ωB97M-V/SMD//B3LYP-D4 with 12 explicit outer waters and a learned potential's vibrations gives the aqueous conversion of [Zr(C2H3O2)(OH)(H2O)5]²⁺ (dodecahedral, singlet, ligand bound by 2 carboxyl O) to [Zr(C2H3O2)(OH)(H2O)4]²⁺ (pentagonal bipyramidal, singlet, ligand bound by 2 carboxyl O) (balanced by liquid water; ligand, in any protonation state: acetate) (remark: not checked against measurements; unsure by about 10 kJ/mol) a standard Gibbs energy change (ΔG°, 25 °C) of 7.0 kJ/mol.
PBE0-D3(BJ)/SMD//B3LYP-D4 with no outer waters predicts that the aqueous conversion of [Ge(C4H4O5)(OH)3]⁻ (trigonal bipyramidal, singlet, ligand bound by 1 alcohol O and 1 carboxyl O, protonated at carboxyl O) to [Ge(C4H3O5)(OH)2(H2O)]⁻ (octahedral, singlet, ligand bound by 1 alcohol O and 2 carboxyl O) (balanced by liquid water; ligand, in any protonation state: L-malate) (remark: not checked against measurements) has a standard Gibbs energy change (ΔG°, 25 °C) of 17.5 kJ/mol.
ωB97M-V/SMD//B3LYP-D4 with 12 explicit outer waters and a learned potential's vibrations gives the aqueous conversion of [Sb(C3H2O4)(OH)4]⁻ (octahedral, singlet, ligand bound by 2 carboxyl O) to [Sb(C3H3O4)(OH)5]⁻ (octahedral, singlet, ligand bound by 1 carboxyl O, protonated at carboxyl O) (balanced by liquid water; ligand, in any protonation state: malonate) (remark: not checked against measurements; unsure by about 10 kJ/mol) a standard Gibbs energy change (ΔG°, 25 °C) of 25.0 kJ/mol.
LC-ωPBE-D3(BJ)/SMD//B3LYP-D4 with no outer waters gives the aqueous conversion of [Pb(C2HO4)(H2O)2]⁺ (distorted seesaw, singlet, ligand bound by 2 carboxyl O, protonated at carboxyl O) to [Pb(C2HO4)(H2O)3]⁺ (square pyramidal, singlet, ligand bound by 2 carboxyl O, protonated at carboxyl O) (balanced by liquid water; ligand, in any protonation state: oxalate) (remark: not checked against measurements) a standard Gibbs energy change (ΔG°, 25 °C) of 15.9 kJ/mol.
ωB97M-V/SMD//B3LYP-D4 with no outer waters gives the aqueous conversion of [Hg(C2H3N3)2(H2O)3]²⁺ (distorted square pyramidal, singlet, ligand bound by 2 ring N, protonated at ring N ×2) to [Hg(C2H3N3)2(H2O)]²⁺ (T-shaped, singlet, ligand bound by 2 ring N, protonated at ring N ×2) (balanced by liquid water; ligand, in any protonation state: 1,2,4-triazole) (remark: not checked against measurements; a structure keeps a stray imaginary mode) a standard Gibbs energy change (ΔG°, 25 °C) of -7.2 kJ/mol.
ωB97M-V/SMD//B3LYP-D4 with no outer waters gives the aqueous conversion of [VOF(OH)(H2O)3] (distorted octahedral, doublet) to [VOF(OH)(H2O)2] (trigonal bipyramidal, doublet) (any H2O consumed or released counted as liquid water) (remark: not checked against measurements) a standard Gibbs energy change (ΔG°, 25 °C) of -17.0 kJ/mol.
LC-ωPBE-D3(BJ)/SMD//B3LYP-D4 with no outer waters gives the aqueous conversion of [WO2(C2HO4)(C2O4)(OH)]²⁻ (distorted octahedral, singlet, ligand bound by 3 carboxyl O, protonated at carboxyl O) to [WO2(C2O4)2]²⁻ (octahedral, singlet, ligand bound by 4 carboxyl O) (balanced by liquid water; ligand, in any protonation state: oxalate) (remark: not checked against measurements) a standard Gibbs energy change (ΔG°, 25 °C) of -22.9 kJ/mol.
ωB97M-V/SMD//B3LYP-D4 with 12 explicit outer waters and a learned potential's vibrations gives the aqueous conversion of [Hf(C5H7NO4)(OH)2(H2O)2] (pentagonal bipyramidal, singlet, ligand bound by 1 amine N and 2 carboxyl O) to [Hf(C5H8NO4)(OH)3(H2O)] (octahedral, singlet, ligand bound by 2 carboxyl O, protonated at amine N) (balanced by liquid water; ligand, in any protonation state: L-glutamate) (remark: not checked against measurements; unsure by about 10 kJ/mol) a standard Gibbs energy change (ΔG°, 25 °C) of 25.0 kJ/mol.
LC-ωPBE-D3(BJ)/SMD//B3LYP-D4 with no outer waters predicts that the aqueous conversion of [Ti(C6H6O7)(OH)(H2O)2]⁺ (distorted octahedral, singlet, ligand bound by 1 alcohol O and 2 carboxyl O, protonated at carboxyl O ×2) to [TiO(C6H7O7)(H2O)2]⁺ (octahedral, singlet, ligand bound by 1 alcohol OH and 2 carboxyl O, protonated at carboxyl O ×2 and coordinated alcohol O) (balanced by liquid water; ligand, in any protonation state: citrate) (remark: not checked against measurements) has a standard Gibbs energy change (ΔG°, 25 °C) of 6.1 kJ/mol.
ωB97M-V/SMD//B3LYP-D4 with 12 explicit outer waters and a learned potential's vibrations gives the aqueous conversion of [Ce(C2HO4)(H2O)8]³⁺ (tricapped trigonal prismatic, singlet, ligand bound by 1 carboxyl O, protonated at carboxyl O) to [Ce(C2HO4)(H2O)6]³⁺ (square antiprismatic, singlet, ligand bound by 2 carboxyl O, protonated at carboxyl O) (balanced by liquid water; ligand, in any protonation state: oxalate) (remark: not checked against measurements; unsure by about 10 kJ/mol) a standard Gibbs energy change (ΔG°, 25 °C) of 22.0 kJ/mol.
LC-ωPBE-D3(BJ)/SMD//B3LYP-D4 with no outer waters predicts that the aqueous conversion of [Bi(SO4)2(H2O)6]⁻ (distorted dodecahedral, singlet, ligand bound by 2 sulfuryl O) to [Bi(SO4)2(H2O)4]⁻ (pentagonal bipyramidal, singlet, ligand bound by 3 sulfuryl O) (balanced by liquid water; ligand, in any protonation state: sulfate) (remark: not checked against measurements) has a standard Gibbs energy change (ΔG°, 25 °C) of -2.3 kJ/mol.
PBE0-D3(BJ)/SMD//B3LYP-D4 with no outer waters gives the aqueous conversion of [WOCl2(OH)2(H2O)]⁻ (distorted octahedral, doublet) to [WOCl2(OH)2]⁻ (trigonal bipyramidal, doublet) (balanced by liquid water) (remark: not checked against measurements) a standard Gibbs energy change (ΔG°, 25 °C) of -2.8 kJ/mol.
ωB97M-V/SMD//B3LYP-D4 with no outer waters predicts that the aqueous conversion of [Sn(C2H9N2)(OH)(H2O)3]²⁺ (roughly square pyramidal, singlet, ligand bound by 1 amine N, protonated at amine N) to [Sn(C2H9N2)(OH)(H2O)2]²⁺ (seesaw, singlet, ligand bound by 1 amine N, protonated at amine N) (balanced by liquid water; ligand, in any protonation state: ethylenediamine) (remark: not checked against measurements) has a standard Gibbs energy change (ΔG°, 25 °C) of -8.1 kJ/mol.
PBE0-D3(BJ)/SMD//B3LYP-D4 with no outer waters gives the aqueous conversion of [Bi(C2H3N3)2(H2O)6]³⁺ (square antiprismatic, singlet, ligand bound by 2 ring N, protonated at ring N ×2) to [Bi(C2H3N3)2(H2O)5]³⁺ (pentagonal bipyramidal, singlet, ligand bound by 2 ring N, protonated at ring N ×2) (balanced by liquid water; ligand, in any protonation state: 1,2,4-triazole) (remark: not checked against measurements) a standard Gibbs energy change (ΔG°, 25 °C) of 5.5 kJ/mol.
PBE0-D3(BJ)/SMD//B3LYP-D4 with no outer waters gives the aqueous conversion of [Ba(H2O)9]²⁺ (tricapped trigonal prismatic, singlet) to [Ba(H2O)7]²⁺ (capped trigonal prismatic, singlet) (balanced by liquid water) (remark: not checked against measurements) a standard Gibbs energy change (ΔG°, 25 °C) of -2.9 kJ/mol.
PBE0-D3(BJ)/SMD//B3LYP-D4 with no outer waters predicts that the aqueous conversion of [Cd(H3SiO4)(OH)(H2O)4] (distorted octahedral, singlet, ligand bound by 1 O, protonated at O ×3) to [Cd(H3SiO4)(OH)(H2O)2] (tetrahedral, singlet, ligand bound by 1 O, protonated at O ×3) (balanced by liquid water; ligand, in any protonation state: silicate) (remark: not checked against measurements) has a standard Gibbs energy change (ΔG°, 25 °C) of -9.0 kJ/mol.
ωB97M-V/SMD//B3LYP-D4 with 12 explicit outer waters and a learned potential's vibrations gives the aqueous conversion of [V(C6H4O2)(H2O)4]⁺ (octahedral, triplet, ligand bound by 2 phenolic O) to [V(C6H5O2)(OH)(H2O)3]⁺ (octahedral, triplet, ligand bound by 1 phenolic O and 1 phenolic OH, protonated at coordinated phenolic O) (balanced by liquid water; ligand, in any protonation state: catecholate) (remark: not checked against measurements; unsure by about 10 kJ/mol) a standard Gibbs energy change (ΔG°, 25 °C) of 34.0 kJ/mol.
LC-ωPBE-D3(BJ)/SMD//B3LYP-D4 with no outer waters predicts that the aqueous conversion of [La(C6H4O2)(OH)(H2O)4] (distorted pentagonal bipyramidal, singlet, ligand bound by 2 phenolic O) to [La(C6H4O2)(OH)(H2O)3] (trigonal prismatic, singlet, ligand bound by 2 phenolic O) (balanced by liquid water; ligand, in any protonation state: catecholate) (remark: not checked against measurements) has a standard Gibbs energy change (ΔG°, 25 °C) of -12.5 kJ/mol.
PBE0-D3(BJ)/SMD//B3LYP-D4 with no outer waters gives the aqueous conversion of [Mn(C2H5NO2)(OH)(H2O)4]²⁺ (octahedral, quintet, ligand bound by 1 carboxyl O, protonated at amine N) to [Mn(C2H4NO2)(H2O)4]²⁺ (octahedral, quintet, ligand bound by 1 amine N and 1 carboxyl O) (balanced by liquid water; ligand, in any protonation state: glycinate) (remark: not checked against measurements) a standard Gibbs energy change (ΔG°, 25 °C) of 2.3 kJ/mol.
PBE0-D3(BJ)/SMD//B3LYP-D4 with no outer waters predicts that the aqueous conversion of [Ge(C2H4O2)(OH)(H2O)]⁺ (distorted trigonal pyramidal, singlet, ligand bound by 1 carboxyl O, protonated at carboxyl O) to [Ge(C2H4O2)(OH)(H2O)2]⁺ (seesaw, singlet, ligand bound by 1 carboxyl O, protonated at carboxyl O) (balanced by liquid water; ligand, in any protonation state: acetate) (remark: not checked against measurements) has a standard Gibbs energy change (ΔG°, 25 °C) of 13.1 kJ/mol.
LC-ωPBE-D3(BJ)/SMD//B3LYP-D4 with no outer waters predicts that the aqueous conversion of [MoO(C3H2O4)(H2O)3] (distorted octahedral, singlet, ligand bound by 2 carboxyl O) to [Mo(C3H2O4)(OH)2(H2O)2] (octahedral, triplet, ligand bound by 2 carboxyl O) (balanced by liquid water; ligand, in any protonation state: malonate) (remark: not checked against measurements) has a standard Gibbs energy change (ΔG°, 25 °C) of -11.0 kJ/mol.
PBE0-D3(BJ)/SMD//B3LYP-D4 with no outer waters gives the aqueous conversion of [Co(C3H4N2)2(OH)(H2O)3]⁺ (octahedral, quartet, ligand bound by 2 ring N, protonated at ring N ×2) to [Co(C3H4N2)2(OH)(H2O)2]⁺ (trigonal bipyramidal, quartet, ligand bound by 2 ring N, protonated at ring N ×2) (balanced by liquid water; ligand, in any protonation state: pyrazole) (remark: not checked against measurements) a standard Gibbs energy change (ΔG°, 25 °C) of -5.9 kJ/mol.
LC-ωPBE-D3(BJ)/SMD//B3LYP-D4 with no outer waters gives the aqueous conversion of [Hf(C6H4NO2)(OH)5]²⁻ (pentagonal bipyramidal, singlet, ligand bound by 1 carboxyl O and 1 ring N) to [Hf(C6H4NO2)(OH)5]²⁻ (octahedral, singlet, ligand bound by 1 carboxyl O) (ligand, in any protonation state: picolinate) (remark: not checked against measurements) a standard Gibbs energy change (ΔG°, 25 °C) of -5.0 kJ/mol.
ωB97M-V/SMD//B3LYP-D4 with no outer waters predicts that the aqueous conversion of [MoO(C6H4O2)(C6H5O2)2] (distorted octahedral, singlet, ligand bound by 4 phenolic O and 1 phenolic OH, protonated at coordinated phenolic O and phenolic O) to [MoO2(C6H5O2)2(C6H6O2)] (octahedral, singlet, ligand bound by 2 phenolic O and 2 phenolic OH, protonated at coordinated phenolic O ×2 and phenolic O ×2) (balanced by liquid water; ligand, in any protonation state: catecholate) (remark: not checked against measurements) has a standard Gibbs energy change (ΔG°, 25 °C) of 8.7 kJ/mol.